Heusler SnFeRu₂ by PBE → calculated band gap 0.0 eV
Ba3GaSn5H (P3m1) by HSE06 → calculated band gap 0.0 eV